Calculated properties

Task: estimate the harmonic transition-state theory on r2SCAN+rVV10//rev-vdW-DF2 result for the reaction Mo(C6H6)* + O* → Mo(cyclo[CCHCHCHCHCH])* + OH* on Mo(110) (remark: the same calculation in rev-vdW-DF2 missed its lab check on barriers).
Answer: log10 of the forward rate constant in s⁻¹ at 200 °C, per site at unit coverages -2.7, log10 of the forward rate constant in s⁻¹ at 300 °C, per site at unit coverages 0.0, log10 of the forward rate constant in s⁻¹ at 400 °C, per site at unit coverages 1.9 and log10 of the site-normalized backward rate constant in s⁻¹ at unit coverages, 300 °C 6.3

Q: What does RPBE give for Ti segregant at the N-terminated Rh(111)/TiN(111) coincidence interface (1 solute per 1.00 nm², 16:13 surface unit cell match, twist angle 13.9°, TiN strain -0.4% and -0.4%) (remark: not checked against measurements; an idealized interface, with no sites tried inside the TiN)?
A: The lowest segregation energy, referenced to a substitutional site in bulk Rh (negative values favour segregation) is -1.20 eV.

Q: What does r2SCAN-D4//ωB97X-D3(BJ) give for the CHF<sub>2</sub>CFCH<sub>2</sub>F + F⁻ channel of DEA to gaseous CHF<sub>2</sub>CF<sub>2</sub>CH<sub>2</sub>F (parent molecule: 1,1,2,2,3-pentafluoropropane) (remark: not checked against measurements)?
A: The 0 K thermochemical limit for the reaction is 1.57 eV.

Q: What does ωB97M-V/SMD//B3LYP-D4 give for F⁻-induced Ge–Si bond scission in the SiGe model cluster Ge(SiH<sub>3</sub>)<sub>3</sub>-SiH<sub>3</sub> in water (3 additional explicit water molecules, 1 M etchant, direct pathway without adduct formation) (remark: this method missed its lab check)?
A: The complexation free energy at 25 °C (reactant complex minus separated reactants) is 35.1 kJ mol⁻¹, the G<sub>rel</sub> of the first TS (Ge-F forming, Ge-Si breaking) at 25 °C, referenced to the free reactants is 175.0 kJ mol⁻¹, the ΔG(separated reactants → intermediate) at 25 °C, with the bond cleaved and a new substituent on the central atom is 173.6 kJ mol⁻¹, the Gibbs free energy ΔG at 25 °C of the second transition state, in which the Ge–O bond forms and hydrogen is transferred, referenced to infinitely separated reactants is 182.5 kJ mol⁻¹ and the free energy of the product complex with respect to the isolated reactants at 25 °C is 64.2 kJ mol⁻¹.

Task: estimate the LAK on r2SCAN geometries result for an O atom (bonded to 2 In and 1 Ga; 2.59 Å from the defect) at an O vacancy (charge +2; the missing O was bonded to 1 In and 2 Ga; nearest metals In at 2.1 Å, Ga at 2.6 Å, Ga at 2.6 Å, In at 3.3 Å and Zn at 3.4 Å) in amorphous InGaZnO4 of low density (5.53 g/cm³) (remark: such values missed their lab check; a learned potential made the glass).
Answer: ¹⁷O NMR quadrupolar coupling parameter C_Q -3.06 MHz

Task: estimate the ωB97M-V/SMD//B3LYP-D4 result for the aqueous cleavage of the Si-Si bond of Si(SiH3)2(OH)-SiH3 (a cluster model of silicon) by F⁻ (no further explicit waters, etchant at 1 mol/L, associative path) (remark: this method missed its lab check; with so few waters the separated reactants lie too high, so the etchant seems too reactive).
Answer: electronic energy change from the isolated reactants to the product complex -131.3 kJ mol⁻¹

Task: estimate the RPBE//rev-vdW-DF2 result for NH<sub>3</sub>* dissociation to NH<sub>2</sub>* + H* at the (10-11) surface of ruthenium (remark: not checked against measurements).
Answer: ΔE<sub>r</sub> (each adsorbed species calculated separately) -0.27 eV

Task: estimate the r2SCAN+rVV10 result for tetragonal P42/nmc Hf<sub>0.5</sub>Zr<sub>0.5</sub>O<sub>2</sub> with In and Ta substituting 12.5% and 12.5% of the cations, respectively (stress-free, Hf<sub>12</sub>Zr<sub>12</sub>In<sub>4</sub>Ta<sub>4</sub>O<sub>64</sub> SQS supercell, one configuration) (remark: this method missed its lab check).
Answer: total energy difference with respect to the polar Pca2_1 polymorph 43.0 meV per formula unit

Q: What does HSE06 give for a Fe interstitial in 4H-silicon carbide (space group P6<sub>3</sub>mc) (4H polytype, charge 0, spin 1, about C3v symmetry, nucleus: Fe with 4 C at 1.83 to 2.05 Å and 6 Si at 2.21 to 2.33 Å, part of the defect and with the most spin)?
A: The net spin within the atom's Voronoi cell is 1.678 electrons, the N<sub>s</sub>↑ − N<sub>s</sub>↓ in the atom's PAW sphere is 0.008 electrons, the p-orbital spin population in the atom's PAW sphere is 0.027 electrons and the d contribution to the site's PAW-sphere spin magnetisation is 1.630 electrons.

Q: What does B2GP-PLYP-D3(BJ)//ωB97X-D3(BJ) give for the gas-phase ion-pair formation e⁻ + MoCpF2 → MoCpF⁺ + F⁻ + e⁻ (remark: not checked against measurements; a ground state's spin is unsure)?
A: The 0 K thermochemical limit for the reaction is 8.00 eV.

Task: estimate the r2SCAN+rVV10 result for a Se vacancy with added O near the interface of amorphous HfO2 on monolayer WSe2 (within 1L WSe<sub>2</sub>, 1.6 Å away from interface no. 1) (remark: one site in one model; shallow levels aren't counted).
Answer: thermodynamically stable charge state over the entire 1L-WSe<sub>2</sub> band gap 0.00 e

Q: What does r2SCAN+rVV10 on rev-vdW-DF2 geometries give for an ordered monolayer of the alkyne C20H38 (R-C≡CH → RCC* + ½ H2, R = octadecyl) on pristine Cu(111) (3.64 molecules/nm², 1 per cell) (remark: this kind of calculation missed its lab check; such changes were mostly too negative)?
A: The Φ<sub>coated</sub> − Φ<sub>uncoated</sub> is -1.85 eV.

Task: estimate the r2SCAN+rVV10 result for a shorted capacitor of wurtzite AlN (0001) between VN(001) electrodes (8 cation planes thick, rock-salt VN strained to fit the film, abrupt single-domain model, at the interface that the polarization points toward) (remark: not checked against measurements; the electrode is strained by up to 7.3%; an electrode reconstructed).
Answer: number of contacts from film Al to electrode N, normalized by interface area 10.3 per nm², minimum d(Al–N) across the interface (film Al, electrode N) 1.89 Å, average Al(film)–N(electrode) contact distance 1.92 Å, number of contacts from film Al to electrode V, normalized by interface area 22.3 per nm², minimum d(Al–V) across the interface (film Al, electrode V) 2.90 Å and average Al(film)–V(electrode) contact distance 3.09 Å

Task: estimate the ωB97M(2)//PBE0-D3(BJ) result for the gas-phase reaction SiMe3(NHEt) → SiHMe3 + HN=CHMe (remark: not checked against measurements).
Answer: reaction enthalpy change, ΔH<sub>rxn</sub> (298 K) 144.4 kJ mol⁻¹

Task: estimate the r2SCAN+rVV10//rev-vdW-DF2 result for the reaction AlH(iPr-amd)* → Al(iPr-amd)* + H* on Co(0001) (iPr-amd: N,N'-diisopropylacetamidinate) (remark: the same calculation in rev-vdW-DF2 missed its lab check).
Answer: forward barrier E<sub>a</sub>,fwd, referenced to the adsorbed reactant 0.21 eV

Q: What does r2SCAN+rVV10 give for Y-doped zinc-blende Ga<sub>0.75</sub>Sc<sub>0.25</sub>N (8.33% of cations replaced) (stress-free, Ga<sub>32</sub>Sc<sub>12</sub>Y<sub>4</sub>N<sub>48</sub> SQS supercell, one configuration)?
A: The cell volume normalized per cation site is 25.06 Å³.

Q: What does HSE06 give for an O-O dimer formed by self-trapped holes (peroxide, defect charge +2) in an amorphous oxide with cation ratio In:Ga:Zn = 10:1:1 (on atoms within a few Å of an O site at the top of the valence band, originally bonded to Zn at 2.08 Å, In at 2.10 Å, In at 2.11 Å, In at 2.21 Å, Fermi level at the conduction band minimum, against the perfect film) (remark: a learned potential made the glass; not checked against measurements, and a related check on crystals missed; one site in one model)?
A: The energy required to form the defect in charge state +2 is 2.61 eV.

Task: estimate the LDA result for boron-doped wurtzite AlN (2.08% of cation sites) (stress-free, Al<sub>47</sub>BN<sub>48</sub> SQS supercell, one configuration) (remark: the same calculation in r2SCAN+rVV10 missed its lab check).
Answer: thickness-mode electromechanical coupling coefficient kt² 7.8 %

Q: What does ωB97M-V/SMD//B3LYP-D4 with 12 explicit outer waters give for the deprotonation of [Cd(C<sub>2</sub>H<sub>3</sub>N<sub>3</sub>)(H<sub>2</sub>O)<sub>5</sub>]²⁺ in water to give [Cd(C<sub>2</sub>H<sub>2</sub>N<sub>3</sub>)(H<sub>2</sub>O)<sub>5</sub>]⁺ and H⁺ (ligand, in any protonation state: 1,2,4-triazole) (remark: this method missed its lab check; the method's mean absolute error on like measurements is 1.6 log units)?
A: The acid dissociation exponent at 25 °C is 7.4 and the standard free energy of reaction (ΔG°_r, 25 °C) is 42.3 kJ mol⁻¹.

Q: What does CCSD(T)//PBE0-D3(BJ) give for the gas-phase reaction GeH3I → GeH2 + HI (remark: not checked against measurements; the saddle lies below the separated products)?
A: The one-step activation enthalpy at 298 K is 204.6 kJ mol⁻¹.

Q: What does scalar-relativistic PBE0 give for an isolated pair of neutral P and Pb atoms (lowest electronic state found, head-on collision, by centre-of-mass energy) (remark: not checked against measurements)?
A: The distance of closest approach at 300 eV is 0.845 Å, the distance of closest approach at 1000 eV is 0.603 Å and the distance of closest approach at 3000 eV is 0.420 Å.

Task: estimate the r2SCAN+rVV10 result for the etch step HF(g) → F (on 1 Al) + H (on 1 O) (HF splitting its H-F bond, starting over Al and O) on bare amorphous Al2O3 (1.11 nm² cell) (remark: not checked against measurements; one patch of a glass that a learned potential made).
Answer: adsorption energy of the unreacted molecule (negative = exothermic) -1.00 eV and energy of the product relative to the separated reactants -2.61 eV

Task: estimate the HSE06 on r2SCAN geometries result for a Ga atom (bonded to 5 O; 3.30 Å from the defect) at an O vacancy (charge 0; the missing O was bonded to 3 In; nearest metals In at 1.7 Å, In at 1.9 Å, In at 2.3 Å, In at 3.1 Å and Ga at 3.3 Å) in amorphous InGaZnO_x (In/Ga/Zn molar ratio 2/1/1) (remark: such values missed their lab check; a learned potential made the glass).
Answer: ⁷¹Ga quadrupolar coupling constant C_Q 15.4 MHz

Task: estimate the LDA result for the anatase polymorph of TiO<sub>2</sub> with 1 O-site vacancy and substitution of 2 Ti by Gd per 16 formula units (lowest-energy configuration found, zero stress, space group P1, axes of the ideal anatase cell with a ≤ b) (remark: not checked against measurements; the anatase cell is probably only metastable; includes local shifts around the defects).
Answer: mean Ti polar displacement ⟨u<sub>a</sub>⟩ 0.004 Å, average polar displacement of Ti along b 0.005 Å and mean Ti polar displacement along the c axis 0.034 Å